Boltzmann equation in r2SCAN+U gives BaCr2Si2O7 (space group Pnma, #62) (temperature: 600) a mean fractional linewidth ⟨Γ/ω⟩ at T = 600 K from the r2SCAN+U phonon Boltzmann equation of 4.41 % and a wave-like tunneling fraction of the lattice thermal conductivity at 600 K from the Boltzmann transport equation with r2SCAN+U of 41.30 %. Boltzmann equation in r2SCAN+U predicts that the barium chromium oxide Ba3CrO5 (space group P4/ncc, #130) (temperature: 600) has a mean fractional linewidth ⟨Γ/ω⟩ at T = 600 K from the r2SCAN+U phonon Boltzmann equation of 14.9 %. Boltzmann equation in r2SCAN+U predicts that V2SiO5 (space group Fddd, #70) (temperature: 600) has a mean fractional linewidth ⟨Γ/ω⟩ at T = 600 K from the r2SCAN+U phonon Boltzmann equation of 3.16 % and a wave-like tunneling fraction of the lattice thermal conductivity at 600 K from the Boltzmann transport equation with r2SCAN+U of 17.72 %. Boltzmann equation in r2SCAN+U gives the strontium manganese oxide Sr7Mn4O15 (space group P21/c, #14) (temperature: 600) a mean fractional linewidth ⟨Γ/ω⟩ at T = 600 K from the r2SCAN+U phonon Boltzmann equation of 6.59 % and a wave-like tunneling fraction of the lattice thermal conductivity at 600 K from the Boltzmann transport equation with r2SCAN+U of 59.57 %.